Relaxed structures from a DFT study of SiHI2 adsorbed on Ni/Si-terminated NiSi(111) precovered with 1.7 CH2CHCH2 per nm²

They can include metastable forms and reference structures, such as a clean host or a free molecule. Learned potentials proposed many of the starting structures, and made any amorphous part.

A slab (C6H11I2Ni42Si49), relaxed in rev-vdW-DF2 with the first 51 atoms held:
110
Lattice="12.2077 0 0 -3.6401 9.4845 0 0 0 25" pbc="T T F"
Si 10.925 0.632 6
Si 5.643 3.794 6
Si 0.36 6.955 6
Ni 10.224 2.833 6.214
Ni 4.942 5.995 6.214
Ni -0.341 9.156 6.214
Si 5.426 0.475 6.349
Si 0.144 3.637 6.349
Si 7.069 6.798 6.349
Si 1.746 1.488 6.425
Si 8.671 4.65 6.425
Si 3.389 7.811 6.425
Ni 3.874 2.291 6.56
Ni -1.409 5.453 6.56
Ni 5.516 8.614 6.56
Si 8.455 1.331 6.774
Si 3.172 4.492 6.774
Si -2.11 7.654 6.774
Ni 6.365 2.25 7.511
Ni 1.083 5.412 7.511
Ni 8.008 8.573 7.511
Ni -0.119 1.743 7.78
Ni 6.806 4.905 7.78
Ni 1.523 8.066 7.78
Si 9.998 2.662 8.517
Si 4.716 5.824 8.517
Si -0.567 8.985 8.517
Ni 2.372 1.702 8.731
Ni 9.297 4.863 8.731
Ni 4.015 8.025 8.731
Si 6.102 0.357 8.942
Si 4.499 2.505 8.866
Si 0.82 3.518 8.942
Si -0.783 5.667 8.866
Si 7.745 6.68 8.942
Si 6.142 8.828 8.866
Ni 8.229 1.16 9.077
Ni 2.947 4.321 9.077
Ni -2.336 7.483 9.077
Si 0.603 0.2 9.291
Si 7.528 3.361 9.291
Si 2.246 6.522 9.291
Ni 10.721 1.119 10.028
Ni 5.438 4.28 10.028
Ni 0.156 7.441 10.028
Ni 4.236 0.612 10.296
Ni -1.046 3.773 10.296
Ni 5.879 6.934 10.296
Si 2.147 1.531 11.033
Si 9.072 4.692 11.033
Si 3.789 7.854 11.033
Ni 6.724 0.585 11.235
Ni 1.446 3.75 11.264
Ni 8.344 6.886 11.259
Si 8.859 1.358 11.416
Si 3.593 4.532 11.41
Si -0.116 5.549 11.432
Si -1.722 7.662 11.426
Si 6.829 8.711 11.448
Si 5.195 2.38 11.468
Ni 0.418 0.021 11.579
Ni 7.327 3.178 11.581
Ni 2.04 6.335 11.585
Si -0.292 2.242 11.713
Si 1.375 8.559 11.725
Si 6.576 5.392 11.842
Ni 9.724 3.11 12.594
Ni 4.485 6.32 12.637
Ni -0.785 9.408 12.58
Ni 3.293 2.563 12.816
Ni -2.001 5.762 12.826
Ni 4.93 8.994 12.817
Si 6.552 0.316 13.648
Si 1.239 3.38 13.645
Ni 0.462 5.589 13.641
Si 8.191 6.607 13.626
Ni 5.788 2.538 13.694
Ni 7.544 8.879 13.651
Ni -0.533 1.903 13.845
Si 4.181 4.326 13.931
Ni 1.222 8.134 13.857
Si 1.091 0.416 14.029
Si 7.913 3.549 14.013
Si 2.558 6.3 13.976
Si -0.937 7.42 14.032
Si 9.603 1.095 14.111
Ni 6.319 5.151 14.104
Si 4.184 0.91 14.241
Si 5.839 7.496 14.209
Si -1.203 4.107 14.265
C 1.945 0.059 15.759
C 8.95 1.693 15.825
C 8.764 3.217 15.767
H 6.26 4.966 15.803
C -1.513 8.018 15.772
C 3.265 0.829 15.927
C 10.074 4.003 15.945
H -2.457 7.521 16.04
H 7.999 1.193 16.065
H 3.072 1.876 16.221
Si 5.794 6.423 16.244
H 9.857 5.04 16.255
H 1.226 0.37 16.539
H 8.032 3.549 16.526
H -0.747 7.707 16.507
H 9.692 1.403 16.593
H 3.895 0.37 16.709
H 10.705 3.547 16.728
I 3.644 5.955 17.431
I 7.513 6.985 17.952

A slab (C6H11I2Ni42Si49), relaxed in rev-vdW-DF2 with the first 51 atoms held:
110
Lattice="12.2077 0 0 -3.6401 9.4845 0 0 0 25" pbc="T T F"
Si 10.925 0.632 6
Si 5.643 3.794 6
Si 0.36 6.955 6
Ni 10.224 2.833 6.214
Ni 4.942 5.995 6.214
Ni -0.341 9.156 6.214
Si 5.426 0.475 6.349
Si 0.144 3.637 6.349
Si 7.069 6.798 6.349
Si 1.746 1.488 6.425
Si 8.671 4.65 6.425
Si 3.389 7.811 6.425
Ni 3.874 2.291 6.56
Ni -1.409 5.453 6.56
Ni 5.516 8.614 6.56
Si 8.455 1.331 6.774
Si 3.172 4.492 6.774
Si -2.11 7.654 6.774
Ni 6.365 2.25 7.511
Ni 1.083 5.412 7.511
Ni 8.008 8.573 7.511
Ni -0.119 1.743 7.78
Ni 6.806 4.905 7.78
Ni 1.523 8.066 7.78
Si 9.998 2.662 8.517
Si 4.716 5.824 8.517
Si -0.567 8.985 8.517
Ni 2.372 1.702 8.731
Ni 9.297 4.863 8.731
Ni 4.015 8.025 8.731
Si 6.102 0.357 8.942
Si 4.499 2.505 8.866
Si 0.82 3.518 8.942
Si -0.783 5.667 8.866
Si 7.745 6.68 8.942
Si 6.142 8.828 8.866
Ni 8.229 1.16 9.077
Ni 2.947 4.321 9.077
Ni -2.336 7.483 9.077
Si 0.603 0.2 9.291
Si 7.528 3.361 9.291
Si 2.246 6.522 9.291
Ni 10.721 1.119 10.028
Ni 5.438 4.28 10.028
Ni 0.156 7.441 10.028
Ni 4.236 0.612 10.296
Ni -1.046 3.773 10.296
Ni 5.879 6.934 10.296
Si 2.147 1.531 11.033
Si 9.072 4.692 11.033
Si 3.789 7.854 11.033
Ni 6.726 0.578 11.233
Ni 1.444 3.745 11.271
Ni 8.35 6.899 11.27
Si 8.853 1.341 11.431
Si 3.597 4.5 11.434
Si -0.111 5.547 11.427
Si -1.718 7.652 11.435
Si 5.202 2.374 11.492
Si 6.828 8.707 11.455
Ni 0.418 0.015 11.578
Ni 7.329 3.182 11.6
Ni 2.046 6.323 11.576
Si -0.292 2.235 11.714
Si 1.377 8.556 11.728
Si 6.603 5.394 11.754
Ni 9.735 3.094 12.59
Ni 4.484 6.298 12.579
Ni -0.787 9.399 12.578
Ni 3.299 2.571 12.83
Ni -1.993 5.744 12.826
Ni 4.951 8.948 12.837
Ni 0.486 5.568 13.628
Si 6.569 0.296 13.651
Ni 5.804 2.527 13.723
Si 1.243 3.35 13.651
Si 8.18 6.545 13.657
Ni 7.519 8.821 13.653
Ni -0.529 1.869 13.839
Ni 6.348 5.083 13.909
Ni 1.234 8.114 13.855
Si 1.069 0.354 14.034
Si 7.948 3.555 14.043
Si 4.224 4.33 14.012
Si 2.593 6.283 13.96
Si -0.922 7.39 14.033
Si 9.604 1.065 14.113
Si 4.189 0.9 14.234
Si 5.831 7.338 14.233
Si -1.178 4.085 14.258
C 1.95 0.016 15.759
C 8.982 1.691 15.829
C 8.807 3.215 15.778
C -1.495 7.976 15.779
C 3.265 0.795 15.919
C 10.123 3.992 15.948
H 8.03 1.201 16.082
H -2.435 7.471 16.052
H 3.068 1.838 16.219
H 9.919 5.03 16.261
H 1.231 0.325 16.54
H 8.079 3.547 16.541
Si 5.321 7.024 16.521
H -0.722 7.676 16.511
H 9.726 1.39 16.589
H 3.902 0.337 16.697
H 10.758 3.53 16.724
H 5.141 5.604 16.95
I 3.216 8.121 17.354
I 7.239 7.854 17.88

A slab (C6H11I2Ni42Si49), relaxed in rev-vdW-DF2 with the first 51 atoms held:
110
Lattice="12.2077 0 0 -3.6401 9.4845 0 0 0 25" pbc="T T F"
Si 10.925 0.632 6
Si 5.643 3.794 6
Si 0.36 6.955 6
Ni 10.224 2.833 6.214
Ni 4.942 5.995 6.214
Ni -0.341 9.156 6.214
Si 5.426 0.475 6.349
Si 0.144 3.637 6.349
Si 7.069 6.798 6.349
Si 1.746 1.488 6.425
Si 8.671 4.65 6.425
Si 3.389 7.811 6.425
Ni 3.874 2.291 6.56
Ni -1.409 5.453 6.56
Ni 5.516 8.614 6.56
Si 8.455 1.331 6.774
Si 3.172 4.492 6.774
Si -2.11 7.654 6.774
Ni 6.365 2.25 7.511
Ni 1.083 5.412 7.511
Ni 8.008 8.573 7.511
Ni -0.119 1.743 7.78
Ni 6.806 4.905 7.78
Ni 1.523 8.066 7.78
Si 9.998 2.662 8.517
Si 4.716 5.824 8.517
Si -0.567 8.985 8.517
Ni 2.372 1.702 8.731
Ni 9.297 4.863 8.731
Ni 4.015 8.025 8.731
Si 6.102 0.357 8.942
Si 4.499 2.505 8.866
Si 0.82 3.518 8.942
Si -0.783 5.667 8.866
Si 7.745 6.68 8.942
Si 6.142 8.828 8.866
Ni 8.229 1.16 9.077
Ni 2.947 4.321 9.077
Ni -2.336 7.483 9.077
Si 0.603 0.2 9.291
Si 7.528 3.361 9.291
Si 2.246 6.522 9.291
Ni 10.721 1.119 10.028
Ni 5.438 4.28 10.028
Ni 0.156 7.441 10.028
Ni 4.236 0.612 10.296
Ni -1.046 3.773 10.296
Ni 5.879 6.934 10.296
Si 2.147 1.531 11.033
Si 9.072 4.692 11.033
Si 3.789 7.854 11.033
Ni 6.725 0.578 11.237
Ni 1.446 3.748 11.273
Ni 8.349 6.897 11.271
Si 8.853 1.339 11.432
Si 3.599 4.51 11.431
Si -0.112 5.548 11.427
Si -1.719 7.654 11.434
Si 5.201 2.375 11.49
Si 6.829 8.706 11.46
Ni 0.417 0.017 11.581
Ni 7.33 3.183 11.599
Ni 2.043 6.328 11.574
Si -0.29 2.236 11.712
Si 1.375 8.556 11.727
Si 6.596 5.392 11.754
Ni 9.737 3.093 12.588
Ni 4.475 6.305 12.605
Ni -0.785 9.399 12.579
Ni 3.299 2.57 12.826
Ni -1.995 5.746 12.827
Ni 4.955 8.946 12.838
Ni 0.478 5.573 13.627
Si 6.568 0.297 13.654
Ni 5.804 2.53 13.719
Si 1.248 3.358 13.652
Si 8.18 6.541 13.659
Ni 7.525 8.824 13.661
Ni -0.527 1.872 13.839
Ni 6.34 5.081 13.907
Ni 1.232 8.119 13.856
Si 1.073 0.361 14.037
Si 7.949 3.564 14.036
Si 4.219 4.325 14.003
Si 2.576 6.284 13.959
Si -0.924 7.397 14.032
Si 9.605 1.067 14.112
Si 4.192 0.903 14.236
Si 5.848 7.333 14.245
Si -1.177 4.085 14.255
C 1.955 0.026 15.76
C 8.97 1.7 15.826
C 8.804 3.224 15.771
C -1.495 7.986 15.777
C 3.271 0.803 15.922
C 10.125 3.991 15.943
H -2.436 7.485 16.048
H 8.011 1.218 16.072
H 3.076 1.846 16.223
H 9.924 5.029 16.258
H 1.238 0.335 16.543
H 8.077 3.567 16.53
H -0.724 7.681 16.51
H 9.707 1.403 16.594
Si 5.435 7.36 16.57
H 3.906 0.344 16.7
H 10.758 3.523 16.718
H 5.13 8.693 17.169
I 3.514 5.965 17.377
I 7.459 6.593 17.804

A slab (C6H11I2Ni42Si49), relaxed in rev-vdW-DF2 with the first 51 atoms held:
110
Lattice="12.2077 0 0 -3.6401 9.4845 0 0 0 25" pbc="T T F"
Si 10.925 0.632 6
Si 5.643 3.794 6
Si 0.36 6.955 6
Ni 10.224 2.833 6.214
Ni 4.942 5.995 6.214
Ni -0.341 9.156 6.214
Si 5.426 0.475 6.349
Si 0.144 3.637 6.349
Si 7.069 6.798 6.349
Si 1.746 1.488 6.425
Si 8.671 4.65 6.425
Si 3.389 7.811 6.425
Ni 3.874 2.291 6.56
Ni -1.409 5.453 6.56
Ni 5.516 8.614 6.56
Si 8.455 1.331 6.774
Si 3.172 4.492 6.774
Si -2.11 7.654 6.774
Ni 6.365 2.25 7.511
Ni 1.083 5.412 7.511
Ni 8.008 8.573 7.511
Ni -0.119 1.743 7.78
Ni 6.806 4.905 7.78
Ni 1.523 8.066 7.78
Si 9.998 2.662 8.517
Si 4.716 5.824 8.517
Si -0.567 8.985 8.517
Ni 2.372 1.702 8.731
Ni 9.297 4.863 8.731
Ni 4.015 8.025 8.731
Si 6.102 0.357 8.942
Si 4.499 2.505 8.866
Si 0.82 3.518 8.942
Si -0.783 5.667 8.866
Si 7.745 6.68 8.942
Si 6.142 8.828 8.866
Ni 8.229 1.16 9.077
Ni 2.947 4.321 9.077
Ni -2.336 7.483 9.077
Si 0.603 0.2 9.291
Si 7.528 3.361 9.291
Si 2.246 6.522 9.291
Ni 10.721 1.119 10.028
Ni 5.438 4.28 10.028
Ni 0.156 7.441 10.028
Ni 4.236 0.612 10.296
Ni -1.046 3.773 10.296
Ni 5.879 6.934 10.296
Si 2.147 1.531 11.033
Si 9.072 4.692 11.033
Si 3.789 7.854 11.033
Ni 6.724 0.589 11.23
Ni 8.361 6.881 11.241
Ni 1.447 3.751 11.277
Si 8.858 1.347 11.421
Si 3.592 4.514 11.401
Si -0.103 5.546 11.428
Si -1.716 7.657 11.428
Si 5.2 2.378 11.467
Si 6.837 8.698 11.469
Ni 0.418 0.014 11.586
Ni 7.336 3.176 11.588
Ni 2.046 6.329 11.577
Si -0.293 2.236 11.71
Si 1.383 8.561 11.718
Si 6.59 5.389 11.816
Ni 9.725 3.102 12.6
Ni 4.487 6.307 12.578
Ni -0.78 9.401 12.579
Ni 3.307 2.566 12.82
Ni -1.974 5.742 12.824
Ni 4.943 8.965 12.826
Si 6.568 0.308 13.642
Si 1.247 3.349 13.65
Ni 0.498 5.57 13.639
Si 8.244 6.585 13.632
Ni 5.803 2.535 13.691
Ni 7.535 8.845 13.692
Ni -0.527 1.87 13.836
Ni 1.248 8.116 13.844
Si 4.192 4.346 13.938
Si 1.091 0.376 14.048
Si 7.919 3.586 14.047
Si 2.602 6.285 14.003
Si -0.908 7.401 14.031
Si 9.595 1.088 14.1
Ni 6.305 5.172 14.097
Si 5.877 7.399 14.147
Si 4.196 0.901 14.229
Si -1.171 4.085 14.261
C 1.975 0.035 15.767
C 8.958 1.681 15.818
C 8.797 3.208 15.773
C -1.467 7.996 15.777
C 3.291 0.814 15.922
C 10.122 3.971 15.944
H 8.004 1.191 16.06
H -2.402 7.489 16.057
H 3.097 1.859 16.218
H 9.924 5.004 16.276
Si 5.9 5.424 16.289
H -0.689 7.695 16.503
H 1.262 0.339 16.556
H 9.7 1.374 16.578
H 8.091 3.538 16.559
H 3.929 0.359 16.7
H 10.754 3.493 16.714
I 3.782 6.86 16.844
H 5.601 4.241 17.167
I 7.597 6.615 17.735

A slab (C6H11I2Ni42Si49), relaxed in rev-vdW-DF2 with the first 51 atoms held:
110
Lattice="12.2077 0 0 -3.6401 9.4845 0 0 0 25" pbc="T T F"
Si 10.925 0.632 6
Si 5.643 3.794 6
Si 0.36 6.955 6
Ni 10.224 2.833 6.214
Ni 4.942 5.995 6.214
Ni -0.341 9.156 6.214
Si 5.426 0.475 6.349
Si 0.144 3.637 6.349
Si 7.069 6.798 6.349
Si 1.746 1.488 6.425
Si 8.671 4.65 6.425
Si 3.389 7.811 6.425
Ni 3.874 2.291 6.56
Ni -1.409 5.453 6.56
Ni 5.516 8.614 6.56
Si 8.455 1.331 6.774
Si 3.172 4.492 6.774
Si -2.11 7.654 6.774
Ni 6.365 2.25 7.511
Ni 1.083 5.412 7.511
Ni 8.008 8.573 7.511
Ni -0.119 1.743 7.78
Ni 6.806 4.905 7.78
Ni 1.523 8.066 7.78
Si 9.998 2.662 8.517
Si 4.716 5.824 8.517
Si -0.567 8.985 8.517
Ni 2.372 1.702 8.731
Ni 9.297 4.863 8.731
Ni 4.015 8.025 8.731
Si 6.102 0.357 8.942
Si 4.499 2.505 8.866
Si 0.82 3.518 8.942
Si -0.783 5.667 8.866
Si 7.745 6.68 8.942
Si 6.142 8.828 8.866
Ni 8.229 1.16 9.077
Ni 2.947 4.321 9.077
Ni -2.336 7.483 9.077
Si 0.603 0.2 9.291
Si 7.528 3.361 9.291
Si 2.246 6.522 9.291
Ni 10.721 1.119 10.028
Ni 5.438 4.28 10.028
Ni 0.156 7.441 10.028
Ni 4.236 0.612 10.296
Ni -1.046 3.773 10.296
Ni 5.879 6.934 10.296
Si 2.147 1.531 11.033
Si 9.072 4.692 11.033
Si 3.789 7.854 11.033
Ni 6.734 0.589 11.207
Ni 8.365 6.889 11.237
Ni 1.446 3.751 11.26
Si 8.861 1.34 11.431
Si 3.584 4.516 11.403
Si -0.102 5.556 11.418
Si -1.708 7.674 11.433
Si 5.201 2.367 11.483
Si 6.825 8.703 11.456
Ni 0.409 0.02 11.573
Ni 7.332 3.165 11.576
Si -0.292 2.244 11.71
Ni 2.047 6.366 11.654
Si 1.377 8.576 11.737
Si 6.596 5.386 11.798
Ni 9.72 3.109 12.59
Ni 4.478 6.294 12.6
Ni -0.803 9.418 12.587
Ni 3.297 2.542 12.808
Ni -1.975 5.775 12.814
Ni 4.918 8.969 12.853
Si 6.534 0.334 13.613
Si 1.241 3.378 13.634
Ni 0.465 5.58 13.619
Si 8.216 6.585 13.589
Ni 5.786 2.52 13.723
Ni 7.518 8.868 13.652
Ni -0.553 1.914 13.836
Si 4.243 4.271 13.945
Ni 1.189 8.162 13.9
Si 1.06 0.425 13.996
Si 7.919 3.555 14.027
Ni 6.349 5.139 13.997
Si 9.591 1.1 14.112
Si 2.64 6.118 14.06
Si -0.93 7.446 14.11
Si 5.883 7.39 14.149
Si 4.143 0.882 14.301
Si -1.203 4.119 14.254
C 1.836 0.102 15.755
C 8.97 1.721 15.825
C 8.779 3.243 15.768
C -1.681 8.051 15.789
C 3.148 0.886 15.944
C 10.082 4.039 15.938
Si 1.771 7.329 15.869
H -2.677 7.608 15.948
H 8.026 1.221 16.082
H 2.92 1.938 16.187
H 9.864 5.08 16.231
H 1.095 0.441 16.502
H 8.041 3.57 16.525
I 5.888 6.308 16.507
H 9.721 1.431 16.584
H -1.025 7.714 16.611
H 10.717 3.597 16.726
H 1.024 6.354 16.729
H 3.752 0.473 16.769
I 2.859 8.744 17.644
